Simulation summary

formula	case	method	remark	EB(Co 2p3/2) (EF = 0, calibrated to one experimental line) [eV]
bare Co(0001) slab	surface Co atom (bonded to 9 Co, and to C and W of the adsorbate; level with the adsorbate-free surface's top heavy atom) beside the adsorbed product of the step W(CO)5* → W(CO)4* + CO* (earlier: W(CO)6 dissociates at its bond to CO), adsorbed at a surface density of 1.19 × 10¹⁴ per cm²	RPBE ΔSCF on r2SCAN+rVV10 geometries	its lab check passed, but had no case like this; its calibration, in a metal, may not carry over; the product may have lower forms; about the mean of a spin-split line	778.33